According to PBE0-D3(BJ), gaseous SnCl3Br has a dipole moment of 0.56 D, an orbital energy of the HOMO of -9.29 eV, a theoretical HOMO–LUMO gap of 6.03 eV, an E_ZPVE of 11.7 kJ mol⁻¹, a standard molar entropy at 298 K of 385 J/(mol K) and a strongest IR band position (harmonic) of 399 cm-1. According to HSE06, a Si atom (bonded to 2 N at 1.75 to 1.80 Å and 2 Si at 2.31 to 2.47 Å; 1.2 Å into the Si from the interface) in a stack of Si3N4 on (001) silicon (remark: one small model of the interface) has a silicon partial atomic charge (IAO scheme, ground state) of 0.80 e. At the LAK on r2SCAN geometries level, Sc-substituted beta-Ga2O3 (C2/m, Ga-site fraction 1.67%, dopant concentration 6.3×10²⁰ cm⁻³) (neutral dopants periodically arranged on sites with 6-fold oxygen coordination, undoped lattice constants from r2SCAN, SOC omitted) (remark: not checked against measurements) shows a centroid of the Sc d resonance in the conduction band with respect to the VBM of 6.06 eV, a conduction-band Sc d-level bottom (VBM set to zero) of 5.79 eV, an energy above the valence band edge of the top of the Sc d level in the conduction band of 6.34 eV, a filling fraction of the Sc d band within the conduction band of 0.0 % and a Sc-projected weight of the Sc d resonance in the conduction band of 60 %. According to ωB97X-D3(BJ), gaseous InCl2(OCH2CF3)⁻ (doublet, anion of: dichloro(2,2,2-trifluoroethoxo)indium) has a highest Cl Hirshfeld spin population of 0.11 and a Hirshfeld spin population on the 2,2,2-trifluoroethoxo ligand of 0.10. According to r2SCAN+rVV10, t-phase (P42/nmc) Hf0.5Zr0.5O2 with Al and Ga dopants on 6.25% and 6.25% of the cation sites and compensating vacancies on 3.12% of the O sublattice (σ = 0, single SQS configuration, Hf14Zr14Al2Ga2O62) (remark: the tetragonal cell is distorted, and is tetragonal only on average) has an Al effective coordination number of 4.5, an average bond length of Al of 1.841 Å, a Hf effective coordination number of 6.4, an average bond length of Hf of 2.121 Å, a Zr effective coordination number of 6.6 and an average bond length of Zr of 2.146 Å. According to PBEsol ΔSCF on r2SCAN+rVV10 geometries, a Cl atom (bonded to 2 Al of the surface) of reacted AlCl3 (split into AlCl2 (on Al and N) and Cl (on Al)) on bare AlN(10-10) (coverage 1.08 per nm²) (remark: not checked against measurements; other products may be lower) has a chemical shift ΔEb of the chlorine 2p3/2 binding energy relative to chlorine bonded to aluminum in AlCl3 vapour of -2.69 eV. At the HSE06 on r2SCAN geometries level, an O atom (neighbours Ga at 2.12 Å (which has 5 O), In at 2.12 Å (6 O), In at 2.17 Å (5 O), In at 2.18 Å (4 O); 3.75 Å from the defect) at an O vacancy holding one H (charge 0; as H on metal; the missing O was bonded to 4 In; nearest metals In at 2.1 Å, In at 2.2 Å, In at 2.6 Å, In at 2.7 Å and Ga at 3.6 Å) in amorphous InGaZnO4 with a low mass density of 5.53 g cm⁻³ (remark: not checked against measurements; a learned potential made the glass; this form is never the stable one in HSE06) shows a ¹⁷O isotropic hyperfine coupling constant of -35.7 MHz, a smallest-magnitude principal component of the oxygen-17 hyperfine interaction of -25.7 MHz, an intermediate-magnitude principal value of the ¹⁷O hyperfine tensor of -25.8 MHz and a principal value of A(¹⁷O) with the largest magnitude of -55.7 MHz. At the PBEsol (partly with r2SCAN force constants) + T-matrix and Boltzmann transport level, Cr(Si) in 3C-SiC (defects of charge +2 at 1 × 10²⁰ cm⁻³, no scattering by free electrons or holes) (remark: the same calculation in r2SCAN missed its lab check on dopants that give free carriers; the defect's scattering is probably a little low; from a small supercell, whose images affect the defect strongly) shows a mean inverse phonon lifetime at 2 THz from defect-induced force-constant changes alone of 0.16 ns⁻¹, a mean inverse phonon lifetime at 3 THz from defect-induced force-constant changes alone of 0.84 ns⁻¹, a mean inverse phonon lifetime at 4 THz from defect-induced force-constant changes alone of 2.7 ns⁻¹, a mean inverse phonon lifetime at 6 THz from defect-induced force-constant changes alone of 12 ns⁻¹, a mean inverse phonon lifetime at 8 THz from defect-induced force-constant changes alone of 34 ns⁻¹ and a mean inverse phonon lifetime at 12 THz from defect-induced force-constant changes alone of 71 ns⁻¹. According to r²SCAN, a free-standing 1.16 nm thick (100) film of Nb [Im-3m] (7 atomic layers, 300 K, current along [011]) (remark: not checked against measurements) has a conductance per unit width in the ballistic limit (Fermi energy shifted by -0.2 eV) of 17.6 G₀/nm, a conductance per unit width in the ballistic limit (Fermi energy shifted by -0.1 eV) of 18.5 G₀/nm, a conductance per unit width in the ballistic limit (Fermi energy shifted by +0.1 eV) of 14.2 G₀/nm and a conductance per unit width in the ballistic limit (Fermi energy shifted by +0.2 eV) of 13.4 G₀/nm. At the HISS level, Si(Hf) in monoclinic HfO2 (total magnetic moment 1 μB for q = +1 and 0 μB for q = 0) (remark: such barriers missed their lab check, and real ones can be far lower) shows a ΔEb for electron capture, q = +1 (classical, from potential energy curves along the configuration coordinate) of 1.70 eV. At the scalar-relativistic LDA level, the isolated neutral Fe–Sr diatomic system (lowest state found, impact parameter b = 0, vs. Ecm) (remark: not checked against measurements) shows a classical turning point at 1 eV of 1.703 Å, a classical turning point at 3 eV of 1.606 Å, a classical turning point at 10 eV of 1.428 Å, a classical turning point at 30 eV of 1.235 Å, a classical turning point at 100 eV of 1.001 Å and a classical turning point at 300 eV of 0.797 Å. According to ωB97M-V//ωB97X-D3(BJ), gaseous Mg(SH)⁺ (cation of: (sulfanyl)magnesium) has a spin multiplicity of the ground state of 1.